First-principles data

According to r²SCAN on HSE06 geometries, a Be–Zr defect pair (BeAl–ZrAl) in wurtzite aluminium nitride [P6$_{3}$mc] (charge +1, spin 1/2, about C1 symmetry, nucleus: N with 3 Al at 1.88 to 1.89 Å, with the most spin) has a ¹⁴N quadrupole coupling constant e²qQ/h of 5.41 MHz and a Voronoi spin population of the atom of 0.732 electrons.